DFT results

rutile-structured TiO2 with 1 aluminum substituted for titanium and 1 interstitially incorporated hydrogen per 8 formula units, fully strained (110) epilayer on RuO2, lowest-energy configuration sampled, SG P1, axes as in ideal rutile, a ≤ b
functional: DFT (LDA)
remark: not checked against measurements; undoped rutile TiO2 comes out much too soft; includes local shifts around the defects
mean polar displacement Δ_Ti along a: 0.020 Å
mean polar displacement Δ_Ti along b: 0.025 Å
mean polar off-centring of titanium along the c axis: 0.116 Å